Computed values

Formula	Symmetry	Functional	Enthalpy of formation [eV atom⁻¹]
Zr₃Ca₇Sb₂O₁₈	P1, triclinic	r²SCANh	-3.1
TlBaLaCuO5	P4mm	r2SCAN	-2.1
ZrTl₂F₆	Fm3̄m, cubic	r²SCAN+rVV10	-3.1
SnHfF₆	C2/m, monoclinic	r²SCAN+rVV10	-3.4
Mo7Mn	Im-3m	r2SCAN	0.1
AgMnLaGe₂	I4̄m2, tetragonal	r2SCAN	-0.6
K₆OI₂	Fm3̄m, cubic	r²SCAN+rVV10	-1.1
Fe(OH)Cl₂·H₂O	P2₁, monoclinic	r²SCAN+rVV10	-1.2